| Formula | Symmetry | System | Method | Remark | Result |
|---|---|---|---|---|---|
| gas-phase ion-pair formation e⁻ + Co(vtms)(CO)2(NO) → Co(CO)2(NO)⁻ + SiMe3(vinyl)⁺ + e⁻ | - | vtms: vinyltrimethylsilane | r2SCAN-D4//ωB97X-D3(BJ) | not checked against measurements | thermochemical reaction threshold ΔE(0 K) 8.22 eV |
| aqueous oxidation of the Si-Si bond of SiF3-SiH2BH3⁻ (a cluster model of boron-doped silicon) by peracetic acid | - | 3 further explicit waters, etchant at 1 mol/L, multistep oxidation | PBE0-D3(BJ)/SMD//B3LYP-D4 | this method missed its lab check; in ωB97M-V/SMD it lies below a neighboring minimum, so is no barrier from that side | free energy of TS1 (Si–O formation with H transfer) relative to the isolated reactants at 25 °C 45.0 kJ/mol |
| (-111)-oriented monoclinic ZrO2 after surface hydroxylation (4.5 × 10¹⁴ OH/cm² in bridging sites) | - | surface Zr atom (bonded to 6 O, and to N of the adsorbate; 1.5 Å below the adsorbate-free surface's top heavy atom; one of 2 alike) beside intact adsorbed HfCp(NMe2)3, coverage 0.75 per nm² | HSE06 ΔSCF on r2SCAN+rVV10 geometries | its lab check passed, but had no case like this; partly dissociated, with a bond stretched by over 18%; at best metastable, as a reacted form is lower; a bond of the surface opens; less sure, as electrons probably drifted into a level that the hole pulls down; less sure for a transition metal in a compound | Zr 3d5/2 CLS relative to the substrate component 0.00 eV |
| diamond cubic silicon | - | sulfur–germanium defect pair (S_Si–Ge_Si), charge +1, spin 1/2, about C3v symmetry, nucleus: Si with 3 Si at 2.35 Å and 1 Ge at 2.36 Å, 2.36 Å from the atom with the most spin, mean of 3 alike | DFT-HSE06 | - | atomic spin population (Voronoi partitioning) 0.021 electrons; s-projected spin magnetization within the atom's PAW sphere -0.001 electrons; PAW-sphere p spin population of the atom -0.003 electrons; d contribution to the site's PAW-sphere spin magnetisation 0.004 electrons |
| bilayer of GaSe-type In2SeTe (Se-In-In-Te from the bottom) in AbbA CaaC stacking | - | sites lettered from the bottom, anions in capitals | HSE06 on r2SCAN+rVV10 geometries | not checked against measurements | valence band maximum with respect to the top-side vacuum level, at 0.15 of the Γ→K distance -5.551 eV; layer-projected weight of the valence band maximum (VBM) on layer 1 from the bottom 60 %; layer-projected weight of the valence band maximum (VBM) on layer 2 from the bottom 40 %; energy of the conduction band bottom at the zone centre with the top-side vacuum level set to zero -4.027 eV; fraction of the CBM state localized on layer 1 from the bottom 37 %; fraction of the CBM state localized on layer 2 from the bottom 63 % |
| BP (F-43m) at a substitutional Mg doping level of 6.7×10²⁰ cm⁻³ (B-site dopant fraction x = 1.56%) | - | periodic array of neutral dopants, at the undoped r2SCAN lattice, no spin-orbit coupling | TASK on r2SCAN geometries | not checked against measurements; its carriers are neither clearly free nor bound; the valence band edge is ill-defined | theoretical mean energy of the in-gap dopant band (VBM = 0) 0.05 eV; theoretical bottom of the impurity band in the band gap, measured from the valence band maximum -0.08 eV; theoretical in-gap impurity band top (VBM = 0) 0.25 eV; degree of filling of the impurity band in the forbidden gap 62 %; proportion of the impurity-induced gap states residing on magnesium 3 %; weight of the in-gap impurity band on the neighbors of Mg 25 % |
| 6-atom Ta cluster on bare β-Si3N4(0001) | - | lowest heaped or upright form | r2SCAN+rVV10 | an atom lies within the surface; the surface is metastable, as it has a lower form | shortest Ta-Ta internuclear distance in the cluster 2.41 angstrom; minimum distance to surface N atoms 2.00 angstrom; sum of the Bader charges of the cluster atoms 4.30 e; μ_spin(cluster), Hirshfeld 0.1 Bohr magnetons; adhesion energy relative to the free cluster frozen in its supported geometry (positive = bound) 20.60 eV |
| CaF2 | Fm-3m | vacancy of F next to a vacancy of F, charge 0, atom: Ca with 6 F at 2.34 to 2.35 Å, 2.4 Å from the defect | HSE06 ΔSCF on r2SCAN geometries | such values missed their lab check, which had only other elements | Ca 2p core-level binding energy shift from the defect-free crystal -1.77 eV |
| hexagonal Al3Ir | P6_3/mmc | free-standing wire, 0.98 nm across and running along [0001],, 38 atoms per repeat, as Al28Ir10, 300 K, current along the wire | PBEsol on rescaled r2SCAN geometries | not checked against measurements; partly reconstructed from the ideal cut; run without spin, though it may be magnetic | ballistic conductance 4.84 G₀; ballistic conductance per unit area 0.501 ×10¹⁵ S/m²; per-area ballistic conductance ratio (G/A)/(G/A)_bulk 1.28; conductivity normalised by its bulk value at the same constant τ 0.880 |
| clean nickel (111) surface | - | ordered monolayer of the phosphonic acid C11H25O3P (R-PO(OH)2 → RPO3H* + ½ H2, R = undecyl), 3.21 molecules per nm², 1 per cell | BEEF-vdW on rev-vdW-DF2 geometries | not checked against measurements | per-molecule reaction energy ΔE_r (from the uncoated surface and gaseous reactant, ΔE_r < 0 favorable) -1.68 eV; φ (uncoated substrate) 5.28 eV |
| the reaction SiCl3* → SiCl2* + Cl* on Si-terminated NiSi2(111) precovered with 7.8 O per nm² | - | 1.15 nm² cell | RPBE//rev-vdW-DF2 | the layer has a lower arrangement that the search missed; the surface itself rearranges; counts from the reactant's rearranged layer; the search may have missed a lower arrangement of the layer; may include a further rebuilding of the surface | E_TS(covered) − E_TS(clean), both relative to the gas phase 0.19 eV |
| α-cristobalite SiO2(101) with 4.9 single silanols per nm² | - | reaction O-Hf(OiPr)3* → O-HfH(OiPr)2* + Me2C=O (β-hydride elimination; following O-H* + Hf(OiPr)4 → O-Hf(OiPr)3* + iPrOH; the grafted Hf is bonded to one O and one OH of the surface), 1.63 nm² cell | transition-state theory on HSE06-D3(BJ)//r2SCAN+rVV10 | not checked against measurements; the products lie above the transition state | log₁₀(k/s⁻¹) for barrier crossing at 100 °C -8.9; log₁₀(k/s⁻¹) for barrier crossing at 200 °C -4.2; log₁₀(k/s⁻¹) for barrier crossing at 300 °C -1.2; log₁₀(k/s⁻¹) for barrier crossing at 400 °C 1.0 |